CaNb2O5 in Pmmn by PBEsol → lowest Γ-point phonon frequency excluding acoustic modes (imaginary reported as negative) -35.82 cm⁻¹
CdAgPO4 in I-4 by r2SCAN+D3(BJ) → static εr 7.6
Os3RuSe8 in R-3 by PBEsol → bulk elastic modulus 176 GPa
Al4BP5 in I-4m2 by PBEsol → bulk elastic modulus 96 GPa
ScZrIn in I4mm by r2SCAN → 300 K lattice-scattering resistivity in the basal plane 25.11 μΩ cm, c-axis ρe-ph at 300 K 92.55 μΩ cm, dimensionless electron–phonon coupling λel-ph 0.357, conduction-electron mean free path at 300 K 5.385 nm
WMoPt4 in P4/mmm by BLYP → DOS near EF (about ±0.4 eV) 0.711 states/eV per atom
Sr2AlO3H in I4mm, +3% biaxial strain in the (110) plane, other dimensions held by r2SCAN (remark: without LO-TO splitting) → highest Γ-point phonon frequency 883 cm⁻¹
Na2AgAuTe2 in P-6m2 by optB88-vdW → atomic volume 27.4 A^3/atom